DFT results

According to TASK, interstitial O near the interface of amorphous HfO2 on monolayer WS2 (0.3 Å into the monolayer WS2 from interface 1, bonded to 3 Hf at charge +1, bonded to 3 Hf at charge -2) (remark: one site in one model; shallow levels aren't counted; includes a wider rearrangement of the stack; the defect moves or rebonds away from this site; its depth differs with its charge) has an energetically favored charge state with E$_F$ at the top of the valence band of monolayer WS$_2$ of 0.00 e and an energetically favored charge state for a Fermi energy at the bottom of the conduction band of single-layer WS$_2$ of -2 e.